(11-20) trigonal ZnHgMg2Te4 surface (P3m1, No. 156), 9.0 Å thick film by AM05 (remark: doubtful: it includes the strain energy of another functional's geometry) => surface formation energy 0.24 J/m²
(001) monoclinic BiCuO3 surface (P21/c, No. 14), 16.7 Å thick film by DFT-PBEsol => surface formation energy 0.36 J/m²
(010) monoclinic Sc3AsTe2 surface (C2/c, No. 15), 6.0 Å thick film by DFT-r2SCAN => surface formation energy 1.17 J/m²
ZrCo2P2 (I4/mmm), (100) surface, 3.7 Å film by DFT-HSE06 (remark: doubtful: it includes the strain energy of another functional's geometry) => surface formation energy 1.83 J/m²
(110) cubic Mo3Nb surface (Fm-3m, No. 225), 8.9 Å thick film by DFT-PBEsol => surface formation energy 3.00 J/m²
(0001) hexagonal KRb2As surface (P63/mmc, No. 194), 10.7 Å thick film by rMS-RPBEl (remark: doubtful: it includes the strain energy of another functional's geometry) => surface formation energy 0.09 J/m²
Ba2Se3 (P-1), (001) surface, 6.5 Å film by DFT-PBEsol => surface formation energy 0.28 J/m²
(010) monoclinic NbBi2NaO6 surface (P21/c, No. 14), 12.1 Å thick film by MACE-MPA-0 (machine-learned potential) => surface formation energy 0.45 J/m²
Nb3MoRu2 (Cmmm), (010) surface, 13.4 Å film by DFT-HSE06 (remark: doubtful: it includes the strain energy of another functional's geometry) => surface formation energy 2.45 J/m²
(10-10) rhombohedral CuRh4Sc3 surface (R-3m, No. 166), 6.4 Å thick film by r2SCAN+SOC (remark: doubtful: it includes the strain energy of another functional's geometry) => surface formation energy 2.03 J/m²
Sc5Zn4Al (P4/mmm), (101) surface, 13.0 Å film by DFT-r2SCAN => surface formation energy 1.64 J/m²
(10-10) hexagonal Ir2B3 surface (P63/mmc, No. 194), 5.4 Å thick film by DFT-r2SCAN => surface formation energy 1.67 J/m²
(111) cubic Rb2PoBr6 surface (Fm-3m, No. 225), 12.5 Å thick film by DFT-HSE06 => surface formation energy 0.04 J/m²
(110) cubic AlCuIrTi surface (F-43m, No. 216), 6.4 Å thick film by vdW-DF-cx (remark: doubtful: it includes the strain energy of another functional's geometry) => surface formation energy 2.30 J/m²
(11-20) MAX-phase GaV2C surface, 4.4 Å thick film by DFT-PBEsol => surface formation energy 2.81 J/m²
(001) orthorhombic InCu2 surface (Cmcm, No. 63), 4.3 Å thick film by DFT-PBEsol => surface formation energy 1.06 J/m²
HfMnIr2 (Fm-3m), (110) surface, 6.7 Å film by PET-OMat-S (machine-learned potential) => surface formation energy 1.81 J/m²
(10-10) hexagonal Bi2PdY6 surface (P-62m, No. 189), 7.2 Å thick film by PET-MAD-S 1.6 (machine-learned potential) => surface formation energy 0.93 J/m²
Au3Cu7 (C2/m), (100) surface, 13.3 Å film by PET-OMat-S (machine-learned potential) => surface formation energy 1.31 J/m²
(11-20) hexagonal MnSe surface (P63/mmc, No. 194), 3.8 Å thick film by PBEsol+SOC (remark: not the ground state) => surface formation energy 0.41 J/m²
Cd2HgSe2Te (P3m1), (11-20) surface, 8.8 Å film by vdW-DF3-opt1 (remark: doubtful: it includes the strain energy of another functional's geometry) => surface formation energy 0.32 J/m²
(110) tetragonal InV2 surface (I4/mmm, No. 139), 6.7 Å thick film by optB88-vdW (remark: doubtful: it includes the strain energy of another functional's geometry) => surface formation energy 1.85 J/m²
(100) monoclinic Al5Cu4Co surface (C2/m, No. 12), 10.0 Å thick film by DFT-r2SCAN => surface formation energy 1.80 J/m²
(100) tetragonal Sn5AuSb4 surface (I4/mmm, No. 139), 4.2 Å thick film by r2SCAN+SOC (remark: doubtful: it includes the strain energy of another functional's geometry) => surface formation energy 0.30 J/m²
Cs2ZrCl6 (Fm-3m), (111) surface, 12.0 Å film by DFT-r2SCAN => surface formation energy 0.08 J/m²
(010) orthorhombic SnWS3Te surface (Imm2, No. 44), 8.7 Å thick film by DFT-PBEsol => surface formation energy 0.17 J/m²
(10-10) trigonal Ti2NbC3 surface (P-3m1, No. 164), 13.3 Å thick film by DFT-PBEsol => surface formation energy 3.96 J/m²
(001) orthorhombic Pt6MnMg5 surface (Immm, No. 71), 18.7 Å thick film by DFT-HSE06 (remark: doubtful: it includes the strain energy of another functional's geometry) => surface formation energy 1.56 J/m²
(010) orthorhombic CuV3 surface (Cmmm, No. 65), 7.8 Å thick film by DFT-HSE06 (remark: doubtful: it includes the strain energy of another functional's geometry) => surface formation energy 2.36 J/m²
(100) tetragonal CrV7 surface (I4/mmm, No. 139), 10.4 Å thick film by DFT-PBEsol => surface formation energy 2.78 J/m²
La4RhPd (P4/mcc), (101) surface, 9.5 Å film by HSEsol (remark: doubtful: it includes the strain energy of another functional's geometry) => surface formation energy 0.79 J/m²
(010) orthorhombic SrO3 surface (Aea2, No. 41), 12.9 Å thick film by DFT (LDA) (remark: doubtful: it includes the strain energy of another functional's geometry) => surface formation energy 0.64 J/m²